First-principles data

BaGeAsP (I212121) | MACE-MPA-0 (machine-learned potential) | mean atomic volume 27.9 Å³/atom
CuSbS (Pnma) | r2SCAN | mean atomic volume 22.5 Å³/atom
GdZnPO (R-3m) | MACE-MPA-0 (machine-learned potential) | mean atomic volume 17.1 Å³/atom
La2RhAs2 (P63/mmc) | r2SCAN | mean atomic volume 25.1 Å³/atom
RhPdAs (P-62m) | MACE-MPA-0 (machine-learned potential) | mean atomic volume 15.2 Å³/atom
Ni3Al2AgCu9 (Cm) | EAM (force field) | mean atomic volume 12.8 Å³/atom
TaNb2W8 (C2/m) | PET-MAD-S 1.6 (machine-learned potential) | mean atomic volume 16.5 Å³/atom
Pt9Li2Ag (P-3m1) | r2SCAN | mean atomic volume 14.8 Å³/atom
Sc4TiMnNi6 (P-3m1) | PBEsol | mean atomic volume 14.0 Å³/atom
Sc2Al3Si2 (C2/m) | HSE06 | mean atomic volume 16.9 Å³/atom
Cu3Al4 (R-3m) | PBEsol | mean atomic volume 13.7 Å³/atom
Co4Pt5Ni4 (I4/m) | EAM (force field) | mean atomic volume 12.3 Å³/atom